First-principles data

formerly bare VN(100) after exchanging 1.5 N per nm² for Cl at 3 Cl per N, periodic surface cell, 0.67 nm² in area by RPBE//r2SCAN+rVV10 (remark: its electronic state is in doubt) => work function 5.44 eV, ΔΦ relative to the unmodified surface 1.94 eV
Cu$_{3}$Al (Pmmn, No. 59), free-standing [100] nanowire (d = 0.76 nm), 16-atom periodic unit of composition Al$_{4}$Cu$_{12}$, a shorter than b by PBEsol on rescaled r2SCAN geometries (remark: this method missed its lab check on elements' work functions) => work function 4.62 eV
ZrSi$_{2}$ (Cmcm, No. 63), free-standing [100] nanowire (d = 0.83 nm), Zr$_{4}$Si$_{8}$ per period, 12 atoms in total by RPBE on rescaled r2SCAN geometries (remark: this method missed its lab check on elements' work functions; partly reconstructed from the ideal cut) => work function 3.97 eV
Ni$_{2}$Si (Pnma, No. 62), free-standing [100] nanowire (d = 0.81 nm), Ni$_{16}$Si$_{8}$ per period, 24 atoms in total by PBEsol on rescaled r2SCAN geometries (remark: this method missed its lab check on elements' work functions; partly reconstructed from the ideal cut) => work function 4.86 eV
OsAl (Pm-3m), free-standing 0.59 nm diameter [100] nanowire, 6 atoms per repeat, as Al3Os3 by RPBE on rescaled r2SCAN geometries (remark: this method missed its lab check on elements' work functions) => work function 4.17 eV
Ni$_{2}$Al$_{3}$(10$\bar{1}$1) (Al termination) with an adlayer of N,N'-dimethylacetamidinate, 1.21 nm² cell, Me-amd: N,N'-dimethylacetamidinate by rev-vdW-DF2 => work function at an adsorbate density of 3.3 nm⁻² 1.81 eV, average QTAIM (Bader) charge per adsorbate at 3.3 nm⁻² -1.01 e, work function at an adsorbate density of 4.1 nm⁻² 1.70 eV, average QTAIM (Bader) charge per adsorbate at 4.1 nm⁻² -1.00 e
Al3Zr (I4/mmm), free-standing 0.71 nm thick (110) film, D023 structure, 5 atomic layers, both faces Al-terminated by PBEsol on rescaled r2SCAN geometries (remark: this method missed its lab check on elements' work functions) => work function 4.12 eV
Co (Fm-3m), free-standing 0.87 nm diameter [110] nanowire, 14 atoms per repeat by RPBE on rescaled PBEsol geometries (remark: this method missed its lab check on elements' work functions) => work function 4.29 eV